Compound, Symmetry, Theory, Remark, Formation energy referenced to the Cm phases of ScGe2SbSe5 and ScGe2SbS5 [meV/atom]
Ge2 S4 Sb1 Sc1 Se1, Cm, RPA@r2SCAN, doubtful: the cell and its end members may not have kept one structure, 6.548
ScGe2SbSe2S3, Cm, PET-OMat-S (machine-learned potential), doubtful: the cell and its end members may not have kept one structure, 4.273
Ge2 S1 Sb1 Sc1 Se4, Cm, LDA, doubtful: it includes the strain energy of another functional's geometry, 2.930